First-principles data

1. Pd5Zr(1 1 0) surface [Cmmm], top layer Pd, then Pd and Zr: DFT-r2SCAN work function Φ 4.5 eV
2. Ca2FeNi3Ge4 [P-4m2], (001) surface, ending in Ni over 2 Ge: DFT-r2SCAN work function Φ 4.4 eV
3. Ti3Ge(1 1 0) surface [I-4], top layer Ti, then Ti and TiGe: DFT-r2SCAN work function Φ 3.7 eV
4. Sr2Ir3CuGa4 [P-4m2], (100) surface, ending in SrIr2Ga2 over SrIrCuGa2: DFT-r2SCAN work function Φ 3.7 eV